DFT results

[DFT-PBE] Cl₁₂Cs₄GeTi (R3̄m, No. 166), neutral V(Cl) center (next to 1 Ti), 36-atom cell: average outward breathing displacement of the defect's nearest neighbours = 0.350 Å, largest displacement of a host atom = 0.391 Å